mBEEF gives a TaCo(10-10) slab in P63/mmc, no. 194 (8.6 Å slab) a work function of 4.48 eV.

r²SCAN predicts that ZnCd4Se4S in I-4, no. 82 has a volume of 26.9 Å³/atom.

rev-vdW-DF2 predicts that a neutral tantalum self-interstitial (Ta_i) in Cs2TaBr6 in Fm-3m, no. 225 (calculated in a cell of 36 atoms) has a density of states within about 0.4 eV of the Fermi level of 0.655 states/eV per atom.

BEEF-vdW predicts that a BaScAs(1 0 1) slab in P4/nmm, no. 129 (4.0 Å slab) has a density of states within about 0.2 eV of the Fermi level of 1.694 states/eV per atom.

HSE predicts that a neutral sulfur self-interstitial (S_i) in Cd8S7Se in R3m, no. 160 (calculated in a cell of 48 atoms) has a theoretical widest gap near the Fermi level of 0.975 eV and a theoretical gap between filled and empty levels of 0.975 eV.

r²SCAN gives a neutral N-on-P antisite in In2Al2N3P in Pm (32-atom cell) a density of states within about 0.4 eV of the Fermi level of 0.049 states/eV per atom.

rev-vdW-DF2 predicts that TiSn2TaSe6S2 in Pm, no. 6 has a density of states within about 0.4 eV of the Fermi level of 0.293 states/eV per atom and an energy of mixing from TiSn2TaS8 and TiSn2TaSe8 in the P2/m structure of -9.244 meV/atom.

HSE predicts that a ScZrCu4Ga2(11-20) slab in P-6m2, no. 187 (6.2 Å slab) (remark: doubtful: it includes the strain energy of another functional's geometry) has a surface energy of 1.72 J/m2.